Calculated properties

1. Q³ α-cristobalite SiO2(101) surface (4.9 SiOH nm⁻²), band of the O-H stretch of weakly hydrogen-bonded OH bonded to Si (the higher in wavenumber of 2 such; 2 modes per cell) at the reacting site before the step O-H* + Mo(NtBu)2(NMe2)2 → O-Mo(NtBu)2(NMe2)* + HNMe2, in-plane cell area of 1.6 nm²: rev-vdW-DF2 (remark: such values missed their lab check in r2SCAN+rVV10) harmonic band position averaged over modes with intensities as weights 3622 cm^-1
2. β-Si3N4(0001) with surface densities of 6.0 nm⁻² for NH2 and 6.0 nm⁻² for NH, band of the free N-H stretch of hydrogen-bonded NH2 bonded to Si (the lower in wavenumber of 2 such; one mode per cell) at the reacting site before the step N-H* + N-Hf(NH2)3* → (N)2Hf(NH2)2* + NH3 (earlier: HfCl4 binds at N-H and loses Cl as HCl, then NH3 replaces the grafted group's Cl with NH2, releasing HCl (three times)), in-plane cell area of 1.5 nm²: rev-vdW-DF2 (remark: such values missed their lab check in r2SCAN+rVV10) harmonic vibrational wavenumber ν̃ 3412 cm^-1
3. bare Ru(0001) surface, band of the C-H stretch of CH2 bonded to C and three Ru (the higher in wavenumber of 2 such; one mode per cell) at the reacting site after the step ZnEt* → Zn* + Et* (earlier: ZnEt2 dissociates at its bond to Et), in-plane cell area of 1.0 nm²: r²SCAN+rVV10 (remark: such values missed their lab check in r2SCAN+rVV10; the product may have lower forms) harmonic vibrational wavenumber ν̃ 2427 cm^-1, harmonic band position after H → D exchange 1787 cm^-1
4. hydroxyl-terminated monoclinic HfO2(-111) with 2.3 terminal and 2.3 bridged OH per nm², loss peak (mostly the O-H stretch of OH bonded to two Hf) in the infrared difference spectrum (after less before, reacting groups only, field normal to the surface, 20 cm-1 line width) of the step O-MoF5* + H2O → O-MoF4(OH)* + HF (earlier: MoF6 binds at O-H and loses F as HF), in-plane cell area of 1.3 nm²: r²SCAN+rVV10 (remark: such values missed their lab check in r2SCAN+rVV10; other bonds also changed, which the equation doesn't show; the product may have lower forms) harmonic vibrational wavenumber ν̃ 3827 cm^-1
5. hydrogen-terminated silicon (100)-(2×1) with one hydrogen atom at each end of every dimer, band of the C-H stretch of CH2 bonded to C and N (the 3rd highest in wavenumber of 4 such; one mode per cell) at the reacting site after the step Si-H* + Hf(NEt2)4 → Si-Hf(NEt2)3* + HNEt2, in-plane cell area of 1.2 nm²: r²SCAN+rVV10 (remark: the product may have lower forms) harmonic vibrational wavenumber ν̃ 2864 cm^-1, 0→1 transition wavenumber (Morse oscillator estimate) 2725 cm^-1, harmonic band position after H → D exchange 2089 cm^-1